According to r2SCAN meta-GGA, Zr2Ag3 [P4/nmm] has a density of 8.69 g/cm³, an energy above competing phases of 15 meV/atom, a cohesive energy of 4.08 eV/atom and a states at Fermi level of 0.31 per eV per atom. At the r2SCAN meta-GGA level, aragonite-type LaBO3 shows a shear modulus of 52 GPa and a Young's modulus of 135 GPa. At the r2SCAN+rVV10 level, the (310) surface of La4Te3S [Pm-3m] shows a surface energy of 0.74 J/m². At the r2SCAN meta-GGA level, Ba6Pt2Zn [P-31m] shows a net magnetic moment of 0.00 μB per atom. At the r2SCAN meta-GGA level, the (11-2) surface of ThNiGe3 [P2/m] (ISPIN = 1) shows a work function of 3.98 eV. According to r2SCAN meta-GGA, Ti4SiN2 [Cmcm] has a formation energy of -1.43 eV per atom. At the r2SCAN+rVV10 level, beta-Ta2N shows a density of 15.77 g/cm³, an energy above competing phases of -115 meV/atom, a cohesive energy of 8.25 eV/atom and a states at Fermi level of 0.29 per eV per atom. In the lab, Ta2N (P63/mmc) shows a cohesive energy of 7.98 eV per atom (atomization enthalpy at 298 K, thermochemical cycle). In the lab, Ta2N (hexagonal) shows a density of 15.81 g/cm³. At the rev-vdW-DF2 level, BiSbTe3 [R-3m] shows a density of 7.01 g/cm³ and an energy above competing phases of 3 meV/atom.